First-principles data

1. GeSeS [P21/c, No. 14], Dy-for-Ge substitution: r2SCAN+rVV10 with HSE06 band edges non-4f unpaired-electron count for net charge +3 0.00, non-4f unpaired-electron count for net charge +1 0.00, non-4f unpaired-electron count for net charge 0 1, non-4f unpaired-electron count for net charge -1 0.00
2. Cu2InGaS4 [I-4], (101) surface, ending in S over Ga, from the bulk band edges: DFT (r2SCAN) ionization potential 5.40 eV
3. corundum aluminum(III) oxide [R-3c], interstitial platinum (Pt_i) diffusion, +2 charge state, unpaired electrons: 2: hybrid DFT (HSE06) (remark: If the spin changes on the way, to 0 unpaired electrons, the barrier in r2SCAN could be as low as 1.50 eV; If the spin changes on the way, to 0 unpaired electrons, the barrier in HSE06 could be as low as 1.47 eV) migration barrier for 3D diffusion 2.61 eV
4. KPO3 [P21/c], Ca on K's site, site 4e at 0.23 0.08 0.88: hybrid DFT (HSE06) ε(+/-) − E_v 5.42 eV, E_c − ε(+/-) 1.61 eV
5. Y6TeO12 [R-3], Mg_Y: hybrid DFT (HSE06) ε(+/-) − E_v 1.26 eV, E_c − ε(+/-) 3.49 eV
6. SrNi2F6 [P-31m], (10-11) surface plane, F termination above F and Ni, from the bulk band edges: r2SCAN+U ionization potential 7.70 eV
7. Hf3Zr5N8 [R-3m], (10-11) surface, ending in half a plane of Hf2Zr2 over 4 N: DFT (r2SCAN) average surface energy of the two slab faces 2.94 J/m², average of the principal surface stresses (mean of both faces, tension positive) 0.8 N/m
8. CuInGeSe4 [I-4], N_Se, in the growth environment that most promotes this defect: r2SCAN+rVV10 with HSE06 band edges defect formation energy at the valence band maximum (q = 0) 3.07 eV, defect formation energy at the valence band maximum (q = -1) 3.76 eV